Calculated properties

| formula | symmetry | system | method | remark | result |
|---|---|---|---|---|---|
| MnNi$_3$Y$_2$Ge$_4$ | P$\bar{4}$m2 | -2.4% biaxial strain in the (001) plane | LDA | doubtful | spin polarisation near the Fermi level 3.68 % |
| W$_2$VSe$_4$Te$_2$ | P3m1 | - | r2SCAN+rVV10 | - | density of states within about 0.2 eV of the Fermi level 0.078 states/eV per atom; spin polarisation near the Fermi level -84.60 %; largest spin moment on one atom 1.100 μB |